compound	symmetry	case	theory	remark	electronic DOS in a window of about ±0.4 eV centered on the Fermi energy [states/eV per atom]
Co2Ni3Si10 (cobalt nickel silicide)	I4/mmm	-	rMGGAC	doubtful: the run may have ended in a false, metastable or unconverged electronic or spin state	0.148
Sr2Mg3Ag2	C2/m	Al substituting for Mg (next to 4 Ag and 2 Mg), 1 in 12	MS0	-	0.531
RbO8 (rubidium oxide)	P4/mmm	neutral vacancy on the rubidium sublattice (V_{Rb}), 36-site supercell	vdW-DF3-opt1	-	0.366
TaCoGe (tantalum cobalt germanide)	Pnma	-	DFT (r2SCAN)	-	0.471